At the HSE06 level, trigonal Hf2CN4 in P-3m1 shows a lattice constant a of 3.521 Å, a lattice constant c of 8.023 Å, a density of 8.194 g/cm³, a mean distance to the nearest neighbour of 1.715 Å and a shortest distance between two atoms of 1.221 Å.

At the PBEsol level, YRh2Sn in P63/mmc (remark: without LO-TO splitting) shows a highest zone-center phonon frequency of 205 cm-1.

At the HSE06 level, V_Sr× in monoclinic SrPb2O2Cl2 in C2/m (28-atom simulation cell) shows a calculated widest gap near the Fermi level of 2.733 eV, a calculated gap between filled and empty levels of 0.641 eV, a net spin moment of the cell of 2 μB and a largest spin moment on one atom of 0.328 μB.

At the AM05 level, tetragonal Ru2CuAl3 in P4/mmm (remark: doubtful: the average over energy may be far from the value at the Fermi level itself, and can even change the other way) shows a density of states within about 0.4 eV of the Fermi level of 0.406 states/eV per atom.